Simulation summary

Task: estimate the r2SCAN with HSE06 band edges result for the interface between Y3Si5 and Ga2AsSb(110) (remark: this method failed a lab check: a barrier's change between two contacts on one III–V crystal; this method failed a lab check: a barrier's change between two nitrides or other such compounds on Si or Ge).
Answer: Schottky barrier height for electrons 0.07 eV and Schottky barrier height for holes 0.34 eV

Q: What does r2SCAN+rVV10 with HSE06 band edges give for cubic RbI(100) covered by W(100) [Pm-3n] (remark: this method failed a lab check: a barrier's change between two metals on one substrate)?
A: The Schottky barrier height for electrons is 1.57 eV and the Schottky barrier height for holes is 3.03 eV.

Q: What does r2SCAN+rVV10 with HSE06 band edges give for P6/mmm NbB2(11-20) on Fm-3m RbBr(100) (remark: this method failed a lab check: a barrier's change between two metals on one substrate)?
A: The Schottky barrier height for electrons is 1.76 eV and the Schottky barrier height for holes is 3.60 eV.

Q: What does r2SCAN+rVV10 with HSE06 band edges give for diamond-structured C(111) with an Ir(001) overlayer?
A: The Schottky barrier height for electrons is 4.03 eV.

Q: What does r2SCAN+rVV10 with HSE06 band edges give for I4/mmm TiAl3(001) on P-4m2 AlGaAs2(100) [zincblende (110)] (remark: this method failed a lab check: a barrier's change between two metals on one substrate)?
A: The Schottky barrier height for electrons is 0.89 eV and the Schottky barrier height for holes is 0.86 eV.

Q: What does r2SCAN with HSE06 band edges give for the interface between Fe3Si and AlGaN2(0001) (remark: this method failed its lab check)?
A: The Schottky barrier height for electrons is 1.64 eV and the Schottky barrier height for holes is 2.54 eV.

Task: estimate the r2SCAN+rVV10 with HSE06 band edges result for diamond-structured C(110) with a NiAl(110) overlayer.
Answer: Schottky barrier height for electrons 4.03 eV

Q: What does r2SCAN with HSE06 band edges give for the interface between Ru2Si and Ga2AsP(001) (remark: this method failed a lab check: a barrier's change between two contacts on one III–V crystal; this method failed a lab check: a barrier's change between two nitrides or other such compounds on Si or Ge)?
A: The Schottky barrier height for electrons is 1.16 eV and the Schottky barrier height for holes is 0.65 eV.

Task: estimate the r2SCAN+rVV10 with HSE06 band edges result for orthorhombic MgGeN2(100) covered by cubic Pt(111) (remark: this method failed a lab check: a barrier's change between two metals on one substrate).
Answer: Schottky barrier height for electrons 2.27 eV and Schottky barrier height for holes 1.90 eV

Q: What does r2SCAN+rVV10 with HSE06 band edges give for Pm-3m TmAu(110) on P42/nmc ZrO2(001) (remark: this method failed a lab check: a barrier's change between two metals on one substrate; 4f levels left out)?
A: The Schottky barrier height for electrons is 0.80 eV and the Schottky barrier height for holes is 4.89 eV.

Task: estimate the r2SCAN with HSE06 band edges result for the interface between Hf2Ni and 4H-SiC(000-1) (remark: this method failed its lab check).
Answer: Schottky barrier height for electrons 1.55 eV and Schottky barrier height for holes 1.58 eV

Q: What does r2SCAN with HSE06 band edges give for the interface between Nb2Se3 and GaN(000-1) (remark: this method failed its lab check)?
A: The Schottky barrier height for electrons is 0.61 eV and the Schottky barrier height for holes is 2.54 eV.